Computed values

Within r²SCAN, Sr3Cu9Si2 (Immm) is found to have a minimum Cu–Si interatomic distance of 2.39 angstrom, a Cu–Cu nearest-neighbor distance of 2.47 angstrom and a minimum Sr–Cu interatomic distance of 2.97 angstrom.
Ag3OsI2Br6 (C2/m) was studied in r2SCAN+rVV10, where its DOS(EF) equals 0.20 per eV per atom.
Within r2SCAN shifted to the HSE06 gap, Y3Si6N11 (P4bm) is found to have a direct absorption onset at α = 1 μm⁻¹ of 4.74 eV, a computed absorption threshold measured from the band-gap energy of 0.43 eV, a direct absorption onset at α = 10 μm⁻¹ of 4.91 eV, an optical absorption coefficient for vertical transitions at a wavelength of 589 nm of 0.00 per μm and a η_max of an ideal 0.5 μm thick solar cell (direct transitions only) of 0.0 %.
magnesium hafnate (R-3) was studied in r²SCAN, where its C15 equals -11.9 GPa.